Calculated properties

## clean TiN(100), Cl atom (bonded to W, and to Ti of the surface; one of 4 alike) of intact adsorbed WCl5, coverage 0.86 per nm²
r2SCAN on r2SCAN+rVV10 geometries results
net Bader charge of the chlorine atom in the ground state: -0.61 e
Q_Bader of Cl (final state, incl. core-hole charge): -0.05 e
adsorbate's uptake of Bader electrons in response to core ionisation (overstates the charge transfer): 0.73

## HfO2 (Pca21), N on O's site, charge +2, at a 3-fold site of O, C1 symmetry
RPBE at r2SCAN's lattice results
bond length r(N–O) in the defect centre: 1.414 Å

## interstitial O in amorphous In-Ga-Zn-O with an In:Ga:Zn atomic ratio of 5:1:6, at a site where it rests at charge 0 as a peroxide ion, with O bonded to Zn at 1.97 Å, Zn at 1.99 Å, and O bonded to In at 2.15 Å, In at 2.24 Å, Fermi level at the conduction band minimum, against ½O2
DD-PBE0 results
remark: a learned potential made the glass; not checked against measurements, and a related check on crystals missed; a single hole may be bound too weakly; one site in one model; a lower form of another sort isn't counted
formation energy of the defect in the -1 charge state: 0.66 eV

## the aqueous oxidation of the Si-Si bond of Si(SiH3)2F-SiH3 (a cluster model of silicon) by ClO⁻, 3 further explicit waters, etchant at 1 mol/L, multistep oxidation
LC-ωPBE-D3(BJ)/SMD//B3LYP-D4 results
remark: this method missed its lab check
Gibbs free energy of association of the separated reactants into the reactant complex at 25 °C: 37.4 kJ mol⁻¹
Gibbs free energy change for forming the intermediate adduct from the separated reactants at 25 °C: 7.6 kJ mol⁻¹
Gibbs energy of the second transition state relative to the separated reactants (Si-O forms, Si-Si breaks and O-Cl breaks, 25 °C): 57.5 kJ/mol
relative Gibbs energy of the post-reaction complex (25 °C, separated reactants as zero): -475.5 kJ mol⁻¹

## In-Ga-O in the amorphous phase (In:Ga at. ratio 3:1), O atom (bonded to 3 In; 3.31 Å from the defect) at interstitial H (charge -1; as a hydroxyl; nearest metals In at 2.5 Å, In at 2.5 Å, In at 2.6 Å, In at 2.8 Å and In at 3.2 Å)
r²SCAN results
remark: not checked against measurements; a learned potential made the glass; metals trap two of the electrons, and in HSE06 such forms are almost never as stable as charge +1; includes a lasting rearrangement of the glass; without the cell's charged background, about 0.2 eV higher per unit of positive charge; with the core hole its sign may differ
ΔEB(O 1s, initial state) with respect to the pristine-film O average: -0.10 eV
O 1s binding energy shift in the initial-state approximation, relative to the same atom without the defect: -0.12 eV

## product complex of the gas-phase abstraction Ir(Me-amd)(CO)2 + OH → Ir(CH3NC(CH3)NCH2)(CO)2 + H2O, doublet; Me-amd: N,N'-dimethylacetamidinate
r2SCAN-D4//ωB97X-D3(BJ) results
remark: not checked against measurements
H − H(separated reactants) at 298 K: -159.1 kJ mol⁻¹

## Si2Ti (Cmcm), molybdenum interstitial defect (Mo_i)
r²SCAN results
remark: not checked against measurements
Mo defect formation energy (reference: elemental bulk Mo): 3.71 eV

## monoclinic ZrO2 (P21/c), La on Zr's site next to a vacancy of O, charge +1, on the O site with 3 Zr at 2.05 to 2.16 Å, atom: O with 2 Zr at 2.00 to 2.11 Å and 1 La at 2.23 Å, 2.2 Å from the defect
r²SCAN results
net Bader charge on O in the ground state: -1.29 e
Δq_Bader(O) relative to the pristine bulk: 0.01 e

## Ga_As near the HfO2/GaAs(110) interface, 1.1 Å into the GaAs from interface 1, the upper (110) face of GaAs against HfO2, at a site bonded to 3 Ga + 1 Hf
TASK results
remark: one site in one model; one charge is only metastable; the same calculation in HSE06 missed its lab check
E(+2/+1) − EV, with EV of GaAs: -0.52 eV
E(+1/0) − EV, with EV of GaAs: -0.39 eV

## wurtzite GaN (P63mc), Ge on Ga's site next to interstitial N, charge +1, spin 1/2, about C1 symmetry, nucleus: Ge with 4 N at 1.80 to 1.88 Å, part of the defect, 2.66 Å from the atom with the most spin
DD-PBE0 on HSE06 geometries results
remark: the isotropic part lacks core polarization
isotropic ⁷³Ge hyperfine constant: -20.5 MHz
anisotropic ⁷³Ge hyperfine coupling constant b (A∥ = a + 2b): -2.54 MHz

## alpha-quartz GeO2 (P3_121), complex of a substitutional aluminum impurity at the germanium site and a vacant oxygen site (AlGe–VO), charge 0, spin 1/2, about C1 symmetry, nucleus: O with 2 Ge at 1.74 to 1.75 Å, 3.32 Å from the atom with the most spin
PBEsol on HSE06 geometries results
¹⁷O Fermi contact term: -8.13 MHz
A_dip(¹⁷O) (A∥ = A_iso + 2A_dip): -0.87 MHz
CQ(¹⁷O): -7.25 MHz
spin-up minus spin-down electron count in the atom's Voronoi cell: 0.013 electrons

## HfS2 in space group P-3m1 doped to 1.7×10²¹ cm⁻³ with N on the S sublattice (5.56% of sites), bulk layered crystal, periodic array of neutral dopants, at the undoped r2SCAN+rVV10 lattice, no spin-orbit coupling
HSE06 on r2SCAN+rVV10 geometries results
remark: not checked against measurements
valence band maximum relative to the Fermi level in the undoped crystal with the same hole density and a uniform neutralising background: 0.302 eV

## pristine Mo(110), band of the wag of NH2 bonded to two Mo (mixed with the twist of NH2 bonded to two Mo; the lower in wavenumber of 2 such; one mode per cell) at the reacting site after the step N2H4 → NH2* + NH2* (N2H4 dissociates at its N-N bond), 1.1 nm² cell
rev-vdW-DF2 results
remark: such values missed their lab check in r2SCAN+rVV10; the product may have lower forms
harmonic frequency: 668 cm-1

## In-Ga-O in the amorphous phase (In:Ga at. ratio 2:1), In atom (bonded to 6 O; 3.91 Å from the defect) at interstitial H (charge +1; as a hydroxyl; nearest metals In at 2.5 Å, In at 2.6 Å, Ga at 2.6 Å, In at 3.0 Å and In at 3.3 Å)
r²SCAN results
remark: not checked against measurements; a learned potential made the glass; without the cell's charged background, about 0.2 eV higher per unit of positive charge; with the core hole its sign may differ
ΔEB(In 1s, initial state) with respect to the pristine-film In average: -0.31 eV
In 1s binding energy shift in the initial-state approximation, relative to the same atom without the defect: -0.07 eV

## Al3Sc (Pm-3m), L12 structure, in compression along [110], other stresses relaxed
r²SCAN results
remark: past the first instability in r2SCAN
lateral strain normal to both the load axis and [001] at 18% axial compression: 2.6 %
lateral strain normal to both the load axis and [001] at 20% axial compression: 2.6 %
lateral strain normal to both the load axis and [001] at 22% axial compression: 3.1 %
lateral strain normal to both the load axis and [001] at 24% axial compression: 3.5 %
lateral strain normal to both the load axis and [001] at 26% axial compression: 3.4 %
lateral strain normal to both the load axis and [001] at 28% axial compression: 3.2 %

## In-Ga-O in the amorphous phase (In:Ga at. ratio 1:5), O atom (bonded to 3 Ga; 3.00 Å from the defect) at an O vacancy holding two H (charge 0; as two H on metals; the missing O was bonded to 1 In and 2 Ga; nearest metals Ga at 2.0 Å, In at 2.0 Å, Ga at 2.4 Å, Ga at 3.0 Å and Ga at 3.2 Å)
r²SCAN results
remark: such values missed their lab check; a learned potential made the glass
nuclear quadrupole coupling constant C_Q of ¹⁷O: 5.48 MHz
quadrupole asymmetry parameter η: 0.40

## H interstitial defect in amorphous InGaZnO4, 168-atom sample no. 2
HISS + transition-state theory with r2SCAN prefactors results
remark: a learned potential made the glass; the activation energy is too high, to judge by measurements
log10(D [cm²/s]) (q = +1, T = 100 °C): -16.8

## Si(100)-(2×1), with one Cl on each dimer atom, etch step (*Si)2(*SiCl)SiCl + Cl(g) → (*Si)2SiCl2 + *SiCl• (Cl• breaking the Si-Si dimer bond; biaxially strained by -2%), 1.14 nm² cell
HSE06-D3(BJ)//r2SCAN+rVV10 results
remark: this method missed its lab check on barriers; a barrierless path may exist; semilocal DFT tends to lower or remove radicals' barriers; the saddle may be that of another motion
activation energy of the reverse reaction: 1.23 eV

## V_Si defect in the near-interface region of SiO2-on-Si0.75Ge0.25(001) with Si0.75Ge0.25 pseudomorphically strained to Si, 3.5 Å into the Si0.75Ge0.25 from interface 1
HISS results
remark: one site in one model; a metastable level in HSE06; the defect moves or rebonds away from this site; a nearby site is lower; a lower state of another sort isn't counted; the same calculation in HSE06 missed its lab check
E(+2/+1) − EV, with EV of Si0.75Ge0.25: 0.07 eV

## oxidation of the Zn–Se bond in the ZnSe cluster model Zn(OH)(H2O)2-SeH by Br2 in aqueous solution, 3 further explicit waters, etchant at 1 mol/L, multistep oxidation
r2SCAN-D4/SMD//B3LYP-D4 results
remark: this method missed its lab check; includes the metal's uptake of water; the metal may hold too few waters
Gibbs free energy of association of the separated reactants into the reactant complex at 25 °C: -7.4 kJ mol⁻¹
G_rel of the 1st TS (forming Se–Br bond, 25 °C, zero at separated reactants): 0.3 kJ mol⁻¹
Gibbs free energy of the intermediate (bond intact, no new ligand other than water on the metal) relative to the separated reactants at 25 °C: -84.5 kJ mol⁻¹
relative Gibbs energy of the post-reaction complex (25 °C, separated reactants as zero): -133.9 kJ mol⁻¹

## SiHCl3(ads) → SiCl3(ads) + H(ads) on iPr-amd-precovered (1.3 nm⁻²) Ni/Si-terminated NiSi(111), 1.54 nm² cell, iPr-amd: N,N'-diisopropylacetamidinate
r2SCAN+rVV10//rev-vdW-DF2 results
remark: the same calculation in rev-vdW-DF2 missed its lab check on clean surfaces' barriers; the layer rearranges into a higher form than its reference, and a lower one may exist; the clean surface's cell may differ in width
ΔΔE_TS (covered − clean, each vs. gas phase): 0.12 eV

## otherwise clean AlN(11-20), reaction NH3(g) + Cl* → NH2* + HCl(g) (exchange with a surface group; the molecule's H atom bonds to the surface group's Cl atom, and the rest of the molecule stays on the surface) at a surface Al atom, a neighbouring N bears H, 1.07 nm² cell
r2SCAN+rVV10 results
remark: not checked against measurements; a lower path may exist; no saddle was found
intrinsic activation energy (adsorbed state to transition state): 2.81 eV

## MgO (Fm-3m), Pd on Mg's site, charge +2, no free-carrier scattering, 1e20 defects/cm³
PBEsol (partly with r2SCAN force constants) + T-matrix and Boltzmann transport results
remark: the same calculation in r2SCAN missed its lab check on dopants that give free carriers
mean rate of pure mass-difference scattering of phonons by defects at 2 THz: 1.8 ns⁻¹
mean rate of pure mass-difference scattering of phonons by defects at 3 THz: 20 ns⁻¹
mean rate of pure mass-difference scattering of phonons by defects at 4 THz: 260 ns⁻¹
mean rate of pure mass-difference scattering of phonons by defects at 6 THz: 74 ns⁻¹
mean rate of pure mass-difference scattering of phonons by defects at 8 THz: 27 ns⁻¹
mean rate of pure mass-difference scattering of phonons by defects at 12 THz: 19 ns⁻¹

## pristine Cu(111), one impact of a neutral 50 eV Ar atom, incident at 55° from the normal, on a line that passes 1.26 Å from Cu at the top and 0.38 Å from Cu at the top, slab at 0 K, at the moment of the greatest force on the projectile
r2SCAN molecular dynamics results
remark: one trajectory, not a mean
F_net on the projectile: 49.4 eV/Å
projectile–Cu nearest-neighbor distance: 1.46 Å
instantaneous penetration depth of the projectile from the topmost host atom (negative above it): -1.23 Å
kinetic energy carried by the projectile: 29.51 eV

## Ga-Zn-O in the amorphous phase (Ga:Zn at. ratio 1:2), Zn atom (bonded to 3 O; to 4 O without the defect; 1.61 Å from the defect) at an O vacancy (charge 0; the missing O was bonded to 1 Ga and 3 Zn; nearest metals Zn at 1.6 Å, Zn at 1.7 Å, Ga at 1.8 Å, Zn at 2.3 Å and Zn at 3.5 Å)
r²SCAN results
remark: such values missed their lab check; a learned potential made the glass; the sign means little, as η is near 1
nuclear quadrupole coupling constant C_Q of ⁶⁷Zn: -16.2 MHz
quadrupole asymmetry parameter η: 0.97

## amorphous In-Ga-Zn oxide (In:Ga:Zn = 1:4:1), O atom (of a hydroxyl; neighbours Ga at 1.85 Å (which has 4 O), Ga at 2.10 Å (5 O), In at 2.37 Å (5 O); H at 1.014 Å; 1.01 Å from the defect) at interstitial H (charge -1; as a hydroxyl; nearest metals Ga at 2.2 Å, Ga at 2.7 Å, Ga at 2.7 Å, Ga at 2.8 Å and In at 3.0 Å)
r²SCAN results
remark: such values missed their lab check; a learned potential made the glass; metals trap two of the electrons, and in HSE06 such forms are almost never as stable as charge +1; includes a lasting rearrangement of the glass
nuclear quadrupole coupling constant C_Q of ¹⁷O: 4.69 MHz
quadrupole asymmetry parameter η: 0.59

## protonolysis reaction Pt(OH)Cl(CO)2(g) + H2O(g) → Pt(OH)2(CO)2(g) + HCl(g)
ωB97M-V//ωB97X-D3(BJ) results
remark: this method missed its lab check on transition metals' reaction enthalpies
enthalpy of reaction at 298 K: 89.0 kJ mol⁻¹
reaction Gibbs energy ΔrG at 100 °C and 1 bar: 89.1 kJ mol⁻¹
reaction Gibbs energy ΔrG at 200 °C and 1 bar: 89.0 kJ mol⁻¹
reaction Gibbs energy ΔrG at 300 °C and 1 bar: 88.8 kJ mol⁻¹
reaction Gibbs energy ΔrG at 400 °C and 1 bar: 88.5 kJ mol⁻¹

## reaction Ir(MeCp)(chd)(g) + 9/2 CH3OH(g) → Ir(s) + 6 C2H4(g) + 9/2 HCHO(g), chd: 1,3-cyclohexadiene
CCSD(T) with measured sublimation enthalpies results
enthalpy change of the reaction at 298 K: 5.42 eV

## P42/mnm phase of SnO2 containing 1.1×10²¹ selenium atoms per cm³ in place of 4.17% of its tin atoms, periodic array of neutral dopants, at the undoped r2SCAN lattice, no spin-orbit coupling
r²SCAN results
remark: not checked against measurements
VBM energy of the doped crystal relative to the pristine VBM, after alignment at the host cores: 0.005 eV
Bloch character retained by the valence band edge: 100 %
Se contribution to the valence band maximum: 0.0 %

## HfO4Zr (Pc), substitutional zinc impurity at the hafnium site (ZnHf), net spin 1 μB at charge -1 and 0 μB at charge -2
HSE06 results
remark: one charge is never the lowest (negative U); the carrier changes its orbital on the way; such barriers missed their lab check, and real ones can be far lower
ΔEb for electron capture, q = -1 (classical, from potential energy curves along the configuration coordinate): 2.07 eV
Eb (Marcus), electron capture, q = -1: 2.36 eV

## gaseous Fe(dmbd)(CO)3, name: tricarbonyl(2,3-dimethylbutadiene)iron
ωB97M-V//ωB97X-D3(BJ) results
proportion of Fe 3d character in the vertically ionised molecular orbital: 55 %
proportion of C 2p character in the vertically ionised molecular orbital: 30 %
proportion of O 2p character in the vertically ionised molecular orbital: 8 %
root-mean-square radius of the orbital emptied on vertical ionisation: 1.6 Å

## the reaction Ti(CH3)Cl3* → TiCl3* + CH3* on Al-terminated γ-TiAl(110) precovered with 8.8 Cl per nm², 1.37 nm² cell
harmonic transition-state theory on r2SCAN+rVV10//rev-vdW-DF2 results
remark: the same calculation in rev-vdW-DF2 missed its lab check on clean surfaces' barriers; the layer has a lower arrangement that the search missed; the surface itself rearranges; counts from the reactant's rearranged layer; the top may be too high, as its layer is in a higher form than the reactant's; the search may have missed a lower arrangement of the layer; may include a further rebuilding of the surface; the layer is metastable; no saddle, and the path may rise further; the slab's lower magnetic state isn't used; may be too fast, as any rise to the separated fragments isn't counted
log10 of the unblocked reaction probability per gas-surface encounter at 300 °C (no blocking by the layer): -18.1